DFT results

| crystal | space group | system | theory | result |
|---|---|---|---|---|
| CuFe₄Pd₂Ni | P4/mmm | - | PBEsol | DOS near EF (about ±0.4 eV) 0.800 states/eV per atom; spin polarization ratio near the Fermi energy -54.00 %; maximum local spin moment 2.724 μB |
| Ti₆CN₃ | P2₁/m | - | rVV10 | DOS near EF (about ±0.4 eV) 0.493 states/eV per atom |
| CaYSeS | R3m | neutral Ca-on-Y antisite, 28-atom cell | r2SCAN | DOS near EF (about ±0.4 eV) 0.326 states/eV per atom |
| CuHg₃Co₄S₈ | R-3m | - | BEEF-vdW | DOS near EF (about ±0.4 eV) 0.455 states/eV per atom |